At the ωB97X-D3(BJ) level, the gas-phase adduct of Sn(OH)2Cl2 with H2O preceding protonolysis to Sn(OH)3Cl and HCl (singlet) shows a Sn-Cl bond length (bond that breaks during the reaction) of 2.29 Å, a tin-chlorine bond order from Mayer analysis for the bond that the reaction breaks of 1.03, a H-O bond length (bond that breaks during the reaction) of 0.97 Å, a hydrogen-oxygen bond order from Mayer analysis for the bond that the reaction breaks of 0.95, a d(Sn–O) for the bond formed by the reaction of 2.33 Å and a Sn-O MBO (bond formed on reaction) of 0.41.